Computed values

orthorhombic NbRuCoNi (space group No. 47), neutral Vac$_{Nb}$, calculated in a cell of 32 atoms by PBEsol → average outward displacement of the defect's nearest neighbors -0.072 Å, maximum host-atom displacement Δr$_{max}$ 0.119 Å
rhombohedral ZrSHCl (space group No. 160), neutral Vac$_{Cl}$, calculated in a cell of 28 atoms by r2SCAN+D3(BJ) → average outward displacement of the defect's nearest neighbors -0.052 Å, maximum host-atom displacement Δr$_{max}$ 0.169 Å
orthorhombic Ba$_2$Au$_3$Ge (space group No. 25), neutral Ge$_{Au}$ (next to 1 Au and 2 Ge), calculated in a cell of 24 atoms by r²SCAN → average outward displacement of the defect's nearest neighbors -0.081 Å, maximum host-atom displacement Δr$_{max}$ 0.135 Å
hexagonal Zr$_2$PtPdAl$_2$ (space group No. 187), neutral Al$_{Zr}$, calculated in a cell of 36 atoms by r²SCAN → average outward displacement of the defect's nearest neighbors -0.056 Å, maximum host-atom displacement Δr$_{max}$ 0.185 Å